Simulation summary

We ran rev-vdW-DF2 on Mo((CH3)3CN)2Cl2 adsorbed on Mo(110) precovered with 9.1 NH per nm² (A = 1.75 nm²) (remark: the layer rearranges into a higher form than its reference, and a lower one may exist; the layer has a lower arrangement that the search missed) and found that its longest Mo–Cl bond in the adsorbed species is 2.68 Å.